First-principles data

1. AgCeKSe3 (#11): r²SCAN+rVV10 field gradient Vzz (K) 0.29 ×10²¹ V/m², field gradient's asymmetry (K) 0.86, quadrupole coupling size (K) 0.426 MHz, highest NQR line (K) 0.238 MHz, field gradient Vzz (Ag) -1.55 ×10²¹ V/m², field gradient's asymmetry (Ag) 0.85